Ni2PtPd (C2/m, no. 12), biaxial ε∥ = -1%, (001) plane | SevenNet-0 (machine-learned potential) | ΔE vs. the undeformed cell 1.864 meV per atom | direction-averaged in-plane stress σip (positive for tension) -2.262 GPa
Pb4SnSe5 (I4/mmm), +2.25% shear strain between [100] and [001] | LDA | ΔE vs. the undeformed cell 0.757 meV per atom | tangential stress 0.384 GPa
gamma′-Fe4C (Pm-3m, no. 221), uniaxial strain ε = +1.5% along [111] | SevenNet-l3i5 (machine-learned potential) | ΔE vs. the undeformed cell 1.060 meV per atom | uniaxial stress σ (positive in tension) 2.158 GPa
Al4PAs3 (Pmm2), +3% biaxial strain in the (001) plane, other dimensions held | GFN1-xTB (tight binding) | ΔE vs. the undeformed cell 16.53 meV per atom | direction-averaged in-plane stress σip (positive for tension) 3.806 GPa
Cd6S3Se2Te (Cm, no. 8), uniaxial strain ε = +1% along [100] | LDA | ΔE vs. the undeformed cell 0.342 meV per atom | uniaxial stress σ (positive in tension) 0.483 GPa
cinnabar-type CdTe (P3121), -1.5% biaxial strain in the (10-10) plane | bond-order (force field) | ΔE vs. the undeformed cell 2.824 meV per atom | direction-averaged in-plane stress σip (positive for tension) -1.049 GPa
GeSi11 (P-4m2, no. 115), biaxial ε∥ = +3.6%, (001) plane | Tersoff (force field) | ΔE vs. the undeformed cell 22.00 meV per atom | direction-averaged in-plane stress σip (positive for tension) 4.716 GPa
Cd5S2Se2Te (I-4m2, no. 119), uniaxial strain ε = -1.5% along [001] | Stillinger-Weber (force field) | ΔE vs. the undeformed cell 1.267 meV per atom | uniaxial stress σ (positive in tension) -0.970 GPa
In2GaAlSb4 (R3m, no. 160), biaxial ε∥ = +3%, (0001) plane | PBEsol | ΔE vs. the undeformed cell 16.10 meV per atom | direction-averaged in-plane stress σip (positive for tension) 2.615 GPa
In2GaSe3 (C2/m, no. 12), biaxial ε∥ = -4.5%, (001) plane | PBE+D3(BJ) | ΔE vs. the undeformed cell 20.52 meV per atom | direction-averaged in-plane stress σip (positive for tension) -2.795 GPa
Ga2CS (P3m1), +3% biaxial strain in the (0001) plane, other dimensions held | LDA | ΔE vs. the undeformed cell 24.26 meV per atom | direction-averaged in-plane stress σip (positive for tension) 7.785 GPa
Ge4S7Se (P3m1, no. 156), biaxial ε∥ = +2%, (0001) plane | PBE+D3 | ΔE vs. the undeformed cell 7.523 meV per atom | direction-averaged in-plane stress σip (positive for tension) 2.974 GPa
VO2 (Pmc21, no. 26), biaxial ε∥ = +4.5%, (001) plane | PET-OMat-S (machine-learned potential) (remark: not the ground state) | ΔE vs. the undeformed cell 36.88 meV per atom | direction-averaged in-plane stress σip (positive for tension) 11.61 GPa
Cd5HgSe6 (Cm, no. 8), uniaxial strain ε = +2.4% along [100] | PBEsol | ΔE vs. the undeformed cell 2.052 meV per atom | uniaxial stress σ (positive in tension) 1.040 GPa
Sr6SiGeO2 (Pmma), +2.4% biaxial strain in the (001) plane | SevenNet-0 (machine-learned potential) | ΔE vs. the undeformed cell 6.330 meV per atom | direction-averaged in-plane stress σip (positive for tension) 1.557 GPa
Al8As7Sb (Pm, no. 6), biaxial ε∥ = +1%, (001) plane | PBEsol | ΔE vs. the undeformed cell 1.693 meV per atom | direction-averaged in-plane stress σip (positive for tension) 1.168 GPa
tetragonal PbTiO3, biaxial ε∥ = +1.6%, (001) plane | PET-MAD-S 1.6 (machine-learned potential) | ΔE vs. the undeformed cell 2.851 meV per atom | direction-averaged in-plane stress σip (positive for tension) 2.191 GPa
Sc3CoC4 (Immm, no. 71), uniaxial strain ε = -2% along [100] | PET-OMat-S (machine-learned potential) | ΔE vs. the undeformed cell 3.155 meV per atom | uniaxial stress σ (positive in tension) -4.660 GPa
TiPtSi (F-43m, no. 216), +1% [001] uniaxial strain, lateral dimensions fixed | PBE | ΔE vs. the undeformed cell 1.051 meV per atom | uniaxial stress σ (positive in tension) 2.200 GPa
TlGaSeTe (P3m1, no. 156), under biaxial strain of -3.6% in the (0001) plane, other dimensions fixed | PBE+D3(BJ) | ΔE vs. the undeformed cell 18.08 meV per atom | direction-averaged in-plane stress σip (positive for tension) -2.942 GPa
W2S3Te (Imm2, no. 44), +1% [100] uniaxial strain, lateral dimensions fixed | PET-OMat-S+D3(BJ) (machine-learned potential) | ΔE vs. the undeformed cell 1.097 meV per atom | uniaxial stress σ (positive in tension) 1.730 GPa
InAlO3 (R3c, no. 161), under biaxial strain of +1% in the (11-20) plane, other dimensions fixed | MACE-MPA-0+D3(BJ) (machine-learned potential) | ΔE vs. the undeformed cell 2.426 meV per atom | direction-averaged in-plane stress σip (positive for tension) 3.683 GPa
BaSrHf2O6 (P4/mmm, no. 123), uniaxial strain ε = +1.6% along [100] | CHGNet 0.3.0+D3(BJ) (machine-learned potential) | ΔE vs. the undeformed cell 3.031 meV per atom | uniaxial stress σ (positive in tension) 4.253 GPa
CuAlTe2 (I-42d), +1.2% uniaxial strain along [110] | PBEsol | ΔE vs. the undeformed cell 0.769 meV per atom | uniaxial stress σ (positive in tension) 0.771 GPa